Simulation summary

Pb2HfZrO6 (R-3)
functional: PBEsol
median optical excitation energy: 5.980 eV